DFT results

Task: estimate the DFT-r2SCAN result for FeIrGa (P6̄2m, No. 189).
Answer: density of states within about 0.2 eV of the Fermi level 0.394 states/eV per atom, spin polarisation near the Fermi level -23.26 %, shear modulus (Hill average) 70.02 GPa, Young's modulus (Hill average) 187.2 GPa, elastic constant C11 333.0 GPa and elastic constant C12 195.2 GPa

Q: What does r2SCAN+SOC give for the (010) surface of Mg4La2PtCu (Amm2) (10.8 Å film)?
A: The density of states within about 0.2 eV of the Fermi level is 0.645 states/eV per atom.

Q: What does DFT-PBEsol give for a (101) slab of Y₅NiAu₄ (P4/mmm, No. 123) (t_film = 10.3 Å)?
A: The density of states within about 0.2 eV of the Fermi level is 0.740 states/eV per atom.

Task: estimate the DFT-HSE06 result for the (110) surface of Ru2GeSn (P4/mmm) (6.5 Å film).
Answer: density of states within about 0.2 eV of the Fermi level 0.434 states/eV per atom

Task: estimate the DFT-r2SCAN result for a (110) slab of Zr₅TaZn₄ (P4/mmm, No. 123) (t_film = 9.4 Å).
Answer: density of states within about 0.2 eV of the Fermi level 0.947 states/eV per atom

Q: What does DFT-r2SCAN give for a (112̄0) slab of LaRhP (P6₃/mmc, No. 194) (t_film = 6.1 Å)?
A: The density of states within about 0.2 eV of the Fermi level is 0.963 states/eV per atom.

Q: What does r2SCAN+SOC give for a (101) slab of Au₂Sn (I4/mmm, No. 139) (t_film = 13.6 Å)?
A: The density of states within about 0.2 eV of the Fermi level is 0.330 states/eV per atom.

Q: What does HSE12s give for a (0001) slab of Ir₃Cu₂ (R3̄m, No. 166) (t_film = 10.7 Å)?
A: The density of states within about 0.2 eV of the Fermi level is 1.167 states/eV per atom.

Q: What does HISS give for a (110) slab of Hf₃MoRu₂ (P4/mmm, No. 123) (t_film = 11.4 Å)?
A: The density of states within about 0.2 eV of the Fermi level is 0.583 states/eV per atom.

Task: estimate the DFT (LDA) result for a (010) film of LaNi2Zn5 (about 7 Å thick (on the ordered crystal's own axes)).
Answer: density of states within about 0.2 eV of the Fermi level 0.534 states/eV per atom

Q: What does BLYP give for a (112̄0) thin film of Ni₂CuIn₂ (slab thickness of about 8 Å, indexed in the ordered cell, In atoms nearest the surface replaced with Sn)?
A: The density of states within about 0.2 eV of the Fermi level is 0.661 states/eV per atom.

Q: What does HISS give for Nb2RuTe4 (C2/m)?
A: The density of states within about 0.2 eV of the Fermi level is 0.246 states/eV per atom.

Task: estimate the DFT-r2SCAN result for a sheet of AgBrCl (Cm) (1 layer).
Answer: density of states within about 0.2 eV of the Fermi level 0.991 states/eV per atom

Task: estimate the DFT-HSE06 result for a (001) thin film of Ti₄Nb₂Mo (t_film ≈ 12 Å, surface ∥ parent {11-20}_hex, Ta replacing the outermost Nb).
Answer: density of states within about 0.2 eV of the Fermi level 1.017 states/eV per atom

Q: What does DFT-PBEsol give for a (010) slab of ScCuGa₂ (Cmcm, No. 63) (t_film = 9.6 Å)?
A: The density of states within about 0.2 eV of the Fermi level is 0.487 states/eV per atom.

Task: estimate the BEEF-vdW result for a (101) slab of LaTa₂Fe₃ (P4/mmm, No. 123) (t_film = 11.6 Å).
Answer: density of states within about 0.2 eV of the Fermi level 1.024 states/eV per atom

Task: estimate the DFT-r2SCAN result for a (100) slab of Mg₅Sb (Cmmm, No. 65) (t_film = 11.1 Å).
Answer: density of states within about 0.2 eV of the Fermi level 0.392 states/eV per atom

Q: What does rVV10 give for a nanosheet of VPtS₂Se₂ (C2/m, No. 12) (1 ML)?
A: The density of states within about 0.2 eV of the Fermi level is 0.333 states/eV per atom, the spin polarisation near the Fermi level is 56.59 % and the largest spin moment on one atom is 1.033 μB.

Task: estimate the HSE12 result for a (100) slab of Ti₂Ni₂CuAl₅ (P4/mbm, No. 127) (t_film = 8.7 Å).
Answer: density of states within about 0.2 eV of the Fermi level 0.366 states/eV per atom

Q: What does DFT-PBEsol give for VCrMnGe (F4̄3m, No. 216) (remark: doubtful)?
A: The density of states within about 0.2 eV of the Fermi level is 0.808 states/eV per atom, the mean Fermi velocity is 2.022 10⁵ m/s, the spin polarisation near the Fermi level is -69.04 %, the shear modulus (Hill average) is 93.63 GPa, the Young's modulus (Hill average) is 246.3 GPa and the elastic constant C11 is 303.7 GPa.

Task: estimate the DFT (LDA) result for W2Se3Te (Pm).
Answer: density of states within about 0.2 eV of the Fermi level 0.186 states/eV per atom

Q: What does DFT-HSE06 give for a (101̄0) slab of Ti₃Nb₃Ge₂Si (P6̄2m, No. 189) (t_film = 5.9 Å)?
A: The density of states within about 0.2 eV of the Fermi level is 0.802 states/eV per atom.

Task: estimate the SCAN+rVV10 result for a (100) slab of IrPt₂B₂ (C2/m, No. 12) (t_film = 12.1 Å).
Answer: density of states within about 0.2 eV of the Fermi level 0.400 states/eV per atom

Task: estimate the vdW-DF-cx result for a (110) slab of YScCu₂ (P4/mmm, No. 123) (t_film = 9.4 Å) (remark: doubtful).
Answer: density of states within about 0.2 eV of the Fermi level 0.992 states/eV per atom